Simulation summary

When Sr replacing Al (SrAl) in aluminium nitride (charge +2, spin 3/2, about Cs symmetry, nucleus: Al with 4 N at 1.87 to 1.92 Å, 1.92 Å from the atom with the most spin) is calculated with HSE06 (remark: the ground state is unsure), the quadrupole coupling eQVzz/h of ²⁷Al is 7.81 MHz, the field-gradient asymmetry η is 0.02, the net spin on the atom (in its Voronoi cell) is -0.005 electrons, the net s spin on the atom (in its PAW sphere) is -0.003 electrons, the net p spin on the atom (in its PAW sphere) is -0.006 electrons and the net d spin on the atom (in its PAW sphere) is 0.003 electrons.
We ran PBEsol on HSE06 geometries on Hf on Al's site next to a vacancy of Al in alpha-Al2O3 (space group R-3c) (charge 0, spin 1, about C1 symmetry, nucleus: Al with 6 O at 1.83 to 1.96 Å, 1.88 Å from the atom with the most spin) and found that its quadrupole coupling eQVzz/h of ²⁷Al is -1.79 MHz and its net spin on the atom (in its Voronoi cell) is -0.003 electrons.